| Compound | Space group | Method | Elastic modulus c44 [GPa] | Elastic modulus c55 [GPa] | Elastic modulus c66 [GPa] |
|---|---|---|---|---|---|
| Zr4GeN2 | Cmcm | r²SCAN | 79.5 | 121 | 135 |